Simulation summary

Compound	Space group	System	Functional	Ratio of the maximum n-type power factor along the best axis to the worst-axis power factor at the same carrier concentration (AMSET, 900 K)	zT_max (n-type, 900 K, assumed κ_lat)	Deformation potential constant E_1 for electrons [eV]	ε_∞ (AMSET input)	ε_static as supplied to AMSET
Ca2BiF	P21/c	temperature: 900, carriers: electrons, doping: 19	DFT (r2SCAN)	1.9	0.46	2.2	7.7	20.1